Calculated properties

reaction Rh(acac)(CO)2* + O* → Rh(acac)(CO)* + CO2* on Rh(211) precovered with 7.9 O per nm², 1.78 nm² cell, acac: acetylacetonate
functional: harmonic transition-state theory on RPBE//rev-vdW-DF2
remark: the surface itself rearranges; the layer rearranges into a higher form than its reference, and a lower one may exist; the barrier may be too high, as the path starts above the reactants' lowest state; the barrier may be too low, as DFT didn't follow the whole path; DFT didn't follow the whole path; may be too fast, as any rise to the separated fragments isn't counted
200 °C forward rate constant per site at unit coverages, log10(k/s⁻¹): -22.0
300 °C forward rate constant per site at unit coverages, log10(k/s⁻¹): -16.0
400 °C forward rate constant per site at unit coverages, log10(k/s⁻¹): -11.7